Q: What does r2SCAN+rVV10 give for H₂O₂ adsorbed on hydroxylated monoclinic HfO₂(1̄11), with 2.3 terminal OH, 2.3 bridging OH and 2.3 H₂O per nm² (molecular adsorption, coverage 0.76 nm⁻²)?
A: The shortest bond length between an O atom of the adsorbate and an Hf atom of the surface is 2.30 Å, the shortest O-H···O hydrogen bond length, from the adsorbate's H to the acceptor is 1.50 Å, the largest O-H bond length change upon adsorption is 0.075 Å and the largest Δr(O–O) upon adsorption is 0.005 Å.